[ωB97M-V//r²SCAN+rVV10] a-Si₃N₄ with 4.3 NH₂/nm² and 4.3 NH/nm², reaction NH2* + EtOH → OEt* + NH3 (EtOH = ethanol), simulation cell cross-section 1.16 nm² (remark: r2SCAN+rVV10 missed its lab check on barriers; its edge-sharing tetrahedra may be unusually reactive; one patch of a glass that a learned potential made; the slab has a lower form): activation barrier (from the adsorbed state) = 1.62 eV, transition-state energy (relative to the separated reactants) = 0.78 eV
[optB88-vdW//rev-vdW-DF2] splitting of adsorbed Ta(NH₂)F₅ into adsorbed Ta(NH)F₅ and one hydrogen adatom on the nitrogen-terminated (101̄1) plane of epsilon-phase TaN (remark: the same calculation in rev-vdW-DF2 missed its lab check; a bond is so stretched that an adsorbate may be little more than its pieces; the barrier may be far too high, as the path may not begin at the reactant's lowest pose; further bonds break past the saddle): activation barrier from the adsorbed reactant = 1.75 eV
[RPBE] L12 Al₃Sc (remark: not checked against measurements): ballistic conductance per area (across the (001) plane) = 0.573 ×10¹⁵ S/m², ballistic conductance per area (across the (110) plane) = 0.564 ×10¹⁵ S/m², ballistic conductance per area (across the (111) plane) = 0.539 ×10¹⁵ S/m², ballistic conductance per area (mean over all planes) = 0.562 ×10¹⁵ S/m²
[r²SCAN+rVV10] HfO₂ in the monoclinic P21/c phase with cation-site fractions of 6.25% Gd and 6.25% Sc and a compensating O-site vacancy fraction of 3.12%, fully relaxed Hf₂₈Gd₂Sc₂O₆₂ supercell, one special quasi-random structure: effective coordination number of Gd = 6.7, mean bond length of Gd = 2.299 Å, effective coordination number of Hf = 6.6, mean bond length of Hf = 2.121 Å, effective coordination number of Sc = 5.8, mean bond length of Sc = 2.107 Å
[PBE0-D3(BJ)//ωB97X-D3(BJ)] OH⁻ + Sn DEA channel of gaseous Sn(OH) (remark: not checked against measurements; an atom's spin-orbit lowering may be too small): thermochemical threshold energy at 0 K = 2.05 eV
[r²SCAN+rVV10] hydroxylated monoclinic HfO2(-111), with 2.3 terminal OH and 2.3 bridging OH per nm², reaction (O)2Hf(C5H5)(NMe2)* + H2O → (O)2Hf(C5H5)(OH)* + HNMe2 (co-reactant's ligand exchange; following O-H* + HfCp(NMe2)3 → O-Hf(C5H5)(NMe2)2* + HNMe2 and then O-H* + O-Hf(C5H5)(NMe2)2* → (O)2Hf(C5H5)(NMe2)* + HNMe2; the grafted Hf is bonded to three O of the surface), 1.31 nm² cell: Hf-O distance at the transition state (a bond that the reaction forms) = 2.16 Å, H-O distance at the transition state (a bond that the reaction forms) = 0.97 Å, H-N distance at the transition state (a bond that the reaction forms) = 3.10 Å, O-H distance at the transition state (a bond that the reaction breaks, shorter of two) = 0.97 Å, O-H distance at the transition state (a bond that the reaction breaks, longer of two) = 2.56 Å, Hf-N distance at the transition state (a bond that the reaction breaks, shorter of two) = 2.22 Å
[r²SCAN+rVV10] otherwise H-covered Si(001)-2×1, reaction SiH3Cl(g) → SiH3* + Cl* (dissociative adsorption) at neighbouring atoms of two dimers in one row (bare Ge and bare Ge), 2.36 nm² cell: length of the new Si-Ge bond in the product = 2.38 Å, length of the new Cl-Ge bond in the product = 2.20 Å
[DFT-r2SCAN] InGaZnO₄ in the amorphous state, O atom (bonded to 2 Ga and 1 Zn; 2.53 Å from the defect) at an O vacancy (charge +2; the missing O was bonded to 2 Ga and 1 Zn; nearest metals Zn at 1.8 Å, Ga at 2.2 Å, Ga at 2.3 Å, Zn at 2.9 Å and Zn at 3.4 Å) (remark: such values missed their lab check; a learned potential made the glass): quadrupole coupling C_Q of ¹⁷O = 4.47 MHz, field-gradient asymmetry η = 0.65